Computed values

- unsupported (011) nanosheet comprising 8 cationic layers of orthorhombic Pca21-Hf₀.₅Zr₀.₅O₂, polar c axis, alternating Hf and Zr planes, under -3% biaxial strain, clean surfaces: LDA on r²SCAN+rVV10 geometries (remark: not checked against measurements) E_bulk(parent crystal, same strain) − E_bulk(monoclinic P21/c, unstrained) 75.0 meV per cation